{"compound": "Cd3Mg4S5Se3Zn", "space_group": "Cm", "method": "PBE", "hole mass (harmonic mean over directions) [m_e]": 0.575, "energy of mixing from Cd3Zn5S5Se3 and Cd3Mg5S5Se3 in the Cm structure [meV/atom]": -0.723}